DFT results

At the harmonic transition-state theory on optB88-vdW//rev-vdW-DF2 level, the reaction Ru(acac)2(CO)2* → Ru(acac)(CO)2* + acac* on Ru/Si-terminated CsCl-type RuSi(110) (acac: acetylacetonate) (remark: the same calculation in rev-vdW-DF2 missed its lab check on barriers; DFT didn't follow the whole path) shows a log10 kf(200 °C) in s⁻¹ of 5.1, a log10 kf(300 °C) in s⁻¹ of 6.7 and a log10 kf(400 °C) in s⁻¹ of 7.8.